DFT results

bulk AlN (P63mc) in which carbon occupies 6.25% of the aluminum positions (impurity density 3.0×10²¹ cm⁻³), periodic array of neutral dopants, at the undoped r2SCAN lattice, site symmetry m
functional: r²SCAN
remark: not checked against measurements
mean radius R1 of the first coordination shell of C: 1.829 Å
shortest nearest-neighbour bond length at the carbon atom: 1.493 Å
maximum C–ligand bond length: 2.819 Å
distance of C from the ideal lattice position: 0.35 Å
magnetic moment per impurity atom: 1 μB
mean undoped-host bond length at the substitution site: 1.891 Å

P-4m2 InAlP2 doped with 1.4×10^21 cm^-3 C on P sites (6.25% substitution), ordered alloy, periodic array of neutral dopants, at the undoped r2SCAN lattice, site symmetry mm2
functional: r²SCAN
remark: not checked against measurements
mean radius R1 of the first coordination shell of C: 2.127 Å
shortest nearest-neighbour bond length at the carbon atom: 2.012 Å
maximum C–ligand bond length: 2.242 Å
distance of C from the ideal lattice position: 0.04 Å
mean undoped-host bond length at the substitution site: 2.463 Å